crystal & system & functional & remark & quadrupole coupling C_Q of ¹⁷O [MHz] \\
\hline
low-density amorphous structure of InGaZnO4 at 5.53 grams per cubic centimetre & O atom (bonded to 2 In, 1 Ga and 1 Zn at 1.86 to 2.30 Å), sample 2, generated by quenching, no defect introduced & r2SCAN with semicore states & such values missed their lab check; a learned potential made the glass & -0.88 \\